Simulation summary

According to r2SCAN+rVV10, the band of the scissor of CH2 bonded to two C (mixed with the bend of CH bonded to two C and Ru; 2 modes per cell) at the reacting site after the step Ru(chd)(CO)3 → Ru(chd)(CO)2* + CO (chd = 1,3-cyclohexadiene) on α-cristobalite SiO2(101) surface with 4.9 single silanol groups per nm² (A_cell = 1.6 nm²) (remark: the product may have lower forms) has a proportion of the band due to the named motion of 68 %.